a calculation of effective masses (r2SCAN on HSE06's structure, without spin-orbit coupling) gives NaSi₂N₃ (Imm2) a mean hole mass in r2SCAN of 1.33 mₑ, a density-of-states mass of the electrons of 0.97 mₑ, an electron mass in the lightest direction of 0.41 mₑ, an electron mass in the heaviest direction of 2.21 mₑ, an electrons' distance to the next band at their edge of 0.24 eV and a density-of-states mass of the holes of 2.92 mₑ.
a calculation of effective masses (r2SCAN on HSE06's structure, without spin-orbit coupling) predicts that CsCuO (Cmcm) has a mean hole mass in r2SCAN of 1.00 mₑ, a density-of-states mass of the electrons of 2.36 mₑ, an electron mass in the lightest direction of 0.55 mₑ, an electron mass in the heaviest direction of 2.40 mₑ, an electrons' distance to the next band at their edge of 0.56 eV and a density-of-states mass of the holes of 2.52 mₑ.
a calculation of effective masses (r2SCAN on HSE06's structure, without spin-orbit coupling) predicts that CuScS₂ (P3m1) has a mean hole mass in r2SCAN of 1.02 mₑ, a density-of-states mass of the electrons of 2.31 mₑ, an electron mass in the lightest direction of 0.84 mₑ, an electron mass in the heaviest direction of 1.05 mₑ, an electrons' distance to the next band at their edge of 1.64 eV and a density-of-states mass of the holes of 1.80 mₑ.
a calculation of effective masses (r2SCAN on HSE06's structure, without spin-orbit coupling) predicts that BiAlTeO₆ (P6₃22) has a mean hole mass in r2SCAN of 0.84 mₑ, a density-of-states mass of the electrons of 0.56 mₑ, an electron mass in the lightest direction of 0.56 mₑ, an electron mass in the heaviest direction of 0.65 mₑ, an electrons' distance to the next band at their edge of 1.27 eV and a density-of-states mass of the holes of 1.27 mₑ.
a calculation of effective masses (r2SCAN on HSE06's structure, without spin-orbit coupling) predicts that Cs₂CdO₂ (Ibam) has a mean hole mass in r2SCAN of 5.14 mₑ, a density-of-states mass of the electrons of 0.36 mₑ, an electron mass in the lightest direction of 0.32 mₑ, an electron mass in the heaviest direction of 0.45 mₑ, an electrons' distance to the next band at their edge of 2.31 eV and a density-of-states mass of the holes of 9.01 mₑ.
a calculation of effective masses (r2SCAN on HSE06's structure, without spin-orbit coupling) predicts that MgBe2P2 (P-3m1) has a mean hole mass in r2SCAN of 0.64 mₑ, a density-of-states mass of the electrons of 0.53 mₑ, an electron mass in the lightest direction of 0.26 mₑ, an electron mass in the heaviest direction of 0.38 mₑ, an electrons' distance to the next band at their edge of 5.00 eV and a density-of-states mass of the holes of 1.12 mₑ.
a calculation of effective masses (r2SCAN on HSE06's structure, without spin-orbit coupling) gives ZnBeSe2 (I-42d) a mean hole mass in r2SCAN of 0.66 mₑ, a density-of-states mass of the electrons of 0.21 mₑ, an electron mass in the lightest direction of 0.21 mₑ, an electron mass in the heaviest direction of 0.25 mₑ, an electrons' distance to the next band at their edge of 0.09 eV and a density-of-states mass of the holes of 1.29 mₑ.
a calculation of effective masses (r2SCAN on HSE06's structure, without spin-orbit coupling) gives LuAgSe2 (R-3m) a mean hole mass in r2SCAN of 0.40 mₑ, a density-of-states mass of the electrons of 1.88 mₑ, an electron mass in the lightest direction of 0.79 mₑ, an electron mass in the heaviest direction of 0.99 mₑ, an electrons' distance to the next band at their edge of 0.44 eV and a density-of-states mass of the holes of 0.88 mₑ.